First-principles data

1. α-AlF₃(011̄2) with a single AlF₃ ad-unit, reaction AlH2* + F* → AlH2F(g) at the added Al atom (originally bonded to 5 F), in-plane supercell area: 1.92 nm2: RPBE//r2SCAN+rVV10 (remark: not checked against measurements; a state may be metastable) desorption energy (E_des) of the etch product 1.55 eV
2. baddeleyite (ZrO₂), Os replacing Zr, net magnetization 1 μB (q = -3), 0 μB (q = -4), metastable geometry for q = -4: HSE06 hybrid DFT (remark: one charge is never the lowest (negative U); it has rearranged away from the named sites; the host also self-traps holes; such values missed their lab check) 0 K emission peak width (FWHM) for capture of a VBM hole by the -4 charge state 0.50 eV
3. a-Si₃N₄ with an areal density of 4.3 per nm² for NH₂ and 4.3 per nm² for NH, reaction N-H* + Ru(EtCp)(dmpd) → N-Ru(EtCp)* + Hdmpd (Ru(EtCp)(dmpd) = (2,4-dimethylpentadienyl)(ethylcyclopentadienyl)ruthenium) at a full inhibitor layer of acetic acid (bound by AcOH + NH2* → C2H3O2* + NH3; 4.3 per nm²), less one molecule per cell,, 1.16 nm² periodic slab model: optB88-vdW//r2SCAN+rVV10 (remark: not checked against measurements; from a constrained structure, not a true saddle; its edge-sharing tetrahedra may be unusually reactive; one patch of a glass that a learned potential made; the slab has a lower form) transition-state level, with the zero of energy at the separated reactants 1.86 eV, activation barrier from the adsorbed state 3.12 eV, ΔE‡ shift of the TS level by the inhibitor (inhibited − uninhibited, best site on each) 1.80 eV
4. reaction MoOF₂(g) + e⁻ → MoOF⁻(g) + F(g): PBE0-D3(BJ)//ωB97X-D3(BJ) (remark: not checked against measurements) thermochemical threshold at 0 K 4.31 eV